crystal	space group	case	method	remark	result
OH on Ni(111)	-	cell cross-section 0.85 nm^2	rev-vdW-DF2	the surface itself rearranges	work function at a coverage of 11.8 per nm² 4.51 eV; average Bader charge per adsorbate at a coverage of 11.8 nm⁻² -0.51 e
Al2CoY	#63	geometry optimized at the r²SCAN level, axis convention a < c < b	LAK	-	average Fermi velocity 3.76 ×10⁵ m/s